Simulation summary

Compound, System, Theory, Remark, Bader charge of the Ga atom [e], Total Bader charge of the ligands [e], Outward displacement of the Ga atom [Å], Length of the Ga atom's shortest bond to the surface [Å], Number of the Ga atom's remaining bonds to the surface
bare (010) surface of β-Ga2O3, "top Ga atom (originally bonded to 3 O) carrying 2 SCH3 (the surface has 2 H on its O atoms), 1.37 nm² surface cell", r2SCAN+rVV10, "a state may be metastable; the surface is metastable, as it has a lower form", 1.66, -0.78, 0.43, 1.84, 2